DFT results

- YSc2In2N5 (No. 139): r²SCAN energy relative to the I4mm order -9.872 meV/atom